DFT results

crystal	symmetry	system	theory	energy above the competing phase assemblage in the local-density approximation [meV atom⁻¹]
tetragonal PtTl2	I4/mcm	compare: mixture	LDA against the same mixture relaxed again	5